Computed values

PBEsol predicts that the (10-10) face of NbPdSi (niobium palladium silicide) (No. 189) (9.2 Å thick film) has a surface energy of 2.30 J/m2. PBEsol predicts that the (11-20) surface of BaAgF6 (R-3m) (3.8 Å film) has a surface energy of 0.17 J/m2. r2SCAN gives the (100) surface of Mg2AgAlS4 (I-42m) (14.2 Å film) a surface energy of 0.94 J/m2. PBEsol gives the (10-10) intermetallic AuBi surface (No. 194) (4.0 Å thick film) a surface energy of 0.41 J/m2. MACE-MPA-0 (machine-learned potential) gives the (101) intermetallic NiAu surface (No. 129) (10.4 Å thick film) a surface energy of 1.27 J/m2. HSEsol predicts that the (11-20) surface of InTeS2 (R-3m) (3.8 Å film) (remark: doubtful: it includes the strain energy of another functional's geometry) has a surface energy of 0.22 J/m2. PBEsol gives the (110) intermetallic Ba3Rh surface (No. 63) (12.2 Å thick film) a surface energy of 0.53 J/m2. r2SCAN gives the (10-10) intermetallic Y4Zn3Al surface (No. 166) (4.3 Å thick film) a surface energy of 1.25 J/m2. HSE06 gives the (010) face of Cs2PdAuO4 (cesium palladium gold oxide) (No. 38) (7.8 Å thick film) (remark: doubtful: it includes the strain energy of another functional's geometry) a surface energy of 0.16 J/m2. r2SCAN gives the (111) surface of L12 Fe3Ni (Pm-3m) (6.0 Å film) (remark: doubtful: it includes the strain energy of another functional's geometry) a surface energy of 2.15 J/m2. HSE06 predicts that the (100) face of InGa3Al2As6 (indium gallium aluminum arsenide) (No. 5) (12.1 Å thick film) has a surface energy of 0.73 J/m2. vdW-DF-C09 predicts that the (10-10) intermetallic Mg3La3IrPd2 surface (No. 189) (13.0 Å thick film) (remark: doubtful: it includes the strain energy of another functional's geometry) has a surface energy of 1.33 J/m2. LDA gives the (100) surface of Y3Ir (Pnma) (10.7 Å film) (remark: doubtful: it includes the strain energy of another functional's geometry) a surface energy of 1.57 J/m2. r2SCAN predicts that the (010) CaLa2Pt2PdSn3 surface (No. 38) (13.1 Å thick film) has a surface energy of 1.11 J/m2. PBEsol gives the (11-20) surface of VPdS2 (P-6m2) (9.2 Å film) a surface energy of 1.21 J/m2. PET-OMat-S (machine-learned potential) gives the (11-20) surface of Mg4Rh2SnGe (P-6m2) (4.4 Å film) a surface energy of 0.87 J/m2. r2SCAN predicts that the (100) intermetallic Ca2Pd3 surface (No. 127) (10.5 Å thick film) has a surface energy of 1.03 J/m2. LDA predicts that the (110) face of Rb2HgO2 (rubidium mercury oxide) (No. 139) (5.8 Å thick film) (remark: doubtful: it includes the strain energy of another functional's geometry) has a surface energy of 0.25 J/m2. r2SCAN+rVV10 predicts that the (11-20) intermetallic Mg3Pd4Al2 surface (No. 164) (8.7 Å thick film) (remark: doubtful: it includes the strain energy of another functional's geometry) has a surface energy of 1.44 J/m2. PET-OMAD-S (machine-learned potential) gives the (11-20) surface of BaCaAs2 (P-6m2) (14.2 Å film) a surface energy of 0.70 J/m2. TM predicts that the (11-20) surface of RaCd2As2 (P-3m1) (9.1 Å film) (remark: doubtful: it includes the strain energy of another functional's geometry) has a surface energy of 0.60 J/m2. PBEsol gives the (001) face of FeCo3Ge (iron cobalt germanide) (No. 63) (5.9 Å thick film) a surface energy of 2.14 J/m2. MACE-MPA-0 (machine-learned potential) gives the (110) intermetallic PdAgZn2 surface (No. 225) (6.5 Å thick film) a surface energy of 0.91 J/m2. MACE-MPA-0+D3(BJ) (machine-learned potential) predicts that the (11-20) KHBr2 surface (No. 194) (12.8 Å thick film) has a surface energy of 0.21 J/m2.